| compound | symmetry | system | functional | remark | result |
|---|---|---|---|---|---|
| WAl5 | P6322 | no grain boundaries, completely diffuse surface scattering, orientation average | PBEsol + a Boltzmann size-effect model | not checked against measurements; its bulk resistivity comes from a calculation that missed its lab check | thin-film resistivity at 295 K (5 nm thick) 33.6 μΩ cm; thin-film resistivity at 295 K (10 nm thick) 23.3 μΩ cm; thin-film resistivity at 295 K (20 nm thick) 17.5 μΩ cm; thin-film resistivity at 295 K (50 nm thick) 13.8 μΩ cm |
| Nb2B3 | Cmcm | averaged over orientations, single crystal with fully diffuse surfaces | r2SCAN with spin–orbit coupling + a Boltzmann size-effect model | not checked against measurements; its bulk resistivity comes from a calculation that missed its lab check | thin-film resistivity at 295 K (5 nm thick) 23.7 μΩ cm; thin-film resistivity at 295 K (10 nm thick) 18.2 μΩ cm; thin-film resistivity at 295 K (20 nm thick) 15.3 μΩ cm; thin-film resistivity at 295 K (50 nm thick) 13.5 μΩ cm |
| Ni4LuB | P6/mmm | (0001)-oriented single crystal, current direction [11-20], completely diffuse boundary scattering at the surfaces | r2SCAN + a Boltzmann size-effect model | not checked against measurements; its bulk resistivity comes from a calculation that missed its lab check | thin-film resistivity at 295 K (5 nm thick) 40.9 μΩ cm; thin-film resistivity at 295 K (10 nm thick) 33.9 μΩ cm; thin-film resistivity at 295 K (20 nm thick) 30.1 μΩ cm |
| B2 OsSi | - | no grain boundaries, completely diffuse surface scattering, orientation average | PBEsol + a Boltzmann size-effect model | not checked against measurements; its bulk resistivity comes from a calculation that missed its lab check | thin-film resistivity at 295 K (5 nm thick) 18.3 μΩ cm; thin-film resistivity at 295 K (10 nm thick) 12.0 μΩ cm; thin-film resistivity at 295 K (20 nm thick) 8.42 μΩ cm; thin-film resistivity at 295 K (50 nm thick) 5.94 μΩ cm |
| ScGe2 | Cmcm | (001) single crystal, in-plane transport perpendicular to [100], fully diffuse surface scattering (p = 0) | r2SCAN + a Boltzmann size-effect model | not checked against measurements; its bulk resistivity comes from a calculation that missed its lab check | thin-film resistivity at 295 K (5 nm thick) 51.0 μΩ cm; thin-film resistivity at 295 K (10 nm thick) 41.8 μΩ cm; thin-film resistivity at 295 K (20 nm thick) 36.4 μΩ cm |
| Ta3AlC2 | P63/mmc | averaged over orientations, single crystal with fully diffuse surfaces | PBEsol + a Boltzmann size-effect model | not checked against measurements; its bulk resistivity comes from a calculation that missed its lab check | thin-film resistivity at 295 K (5 nm thick) 84.9 μΩ cm; thin-film resistivity at 295 K (10 nm thick) 57.6 μΩ cm; thin-film resistivity at 295 K (20 nm thick) 42.1 μΩ cm; thin-film resistivity at 295 K (50 nm thick) 31.7 μΩ cm |
| Heusler AlScCu2 | - | (110) single crystal, in-plane transport perpendicular to [1-10], fully diffuse surface scattering (p = 0) | r2SCAN + a Boltzmann size-effect model | not checked against measurements; its bulk resistivity comes from a calculation that missed its lab check | thin-film resistivity at 295 K (5 nm thick) 19.6 μΩ cm; thin-film resistivity at 295 K (10 nm thick) 16.6 μΩ cm; thin-film resistivity at 295 K (20 nm thick) 15.0 μΩ cm |
| antifluorite Rh2As | - | no grain boundaries, completely diffuse surface scattering, orientation average | RPBE + a Boltzmann size-effect model | not checked against measurements; its bulk resistivity comes from a calculation that missed its lab check | thin-film resistivity at 295 K (5 nm thick) 14.1 μΩ cm; thin-film resistivity at 295 K (10 nm thick) 9.88 μΩ cm; thin-film resistivity at 295 K (20 nm thick) 7.48 μΩ cm; thin-film resistivity at 295 K (50 nm thick) 5.95 μΩ cm |
| AlMgSi | Pnma | (101) single crystal, in-plane transport perpendicular to [010], fully diffuse surface scattering (p = 0) | r2SCAN + a Boltzmann size-effect model | not checked against measurements; its bulk resistivity comes from a calculation that missed its lab check | thin-film resistivity at 295 K (5 nm thick) 38.2 μΩ cm; thin-film resistivity at 295 K (10 nm thick) 29.7 μΩ cm; thin-film resistivity at 295 K (20 nm thick) 25.1 μΩ cm |